Simulation summary

Zr₅MnSb₂ [I4/mcm, no. 140], (100) face, d_slab = 11.0 Å
functional: GGA-PBEsol
surface energy γ: 1.28 J/m^2

BaRhPdSb₂ [P4/nmm, no. 129], (100) face, d_slab = 9.4 Å
functional: PET-MAD-S 1.6 (machine-learned potential)
surface energy γ: 0.73 J/m^2

ordered Mg₀.₅Cd₀.₅S [P4̄m2, no. 115], (100) face, d_slab = 10.2 Å
functional: r2SCAN+D4
surface energy γ: 0.66 J/m^2

NiCu [C2/m, no. 12], (001) face, d_slab = 17.0 Å
functional: GGA-PBEsol
surface energy γ: 2.16 J/m^2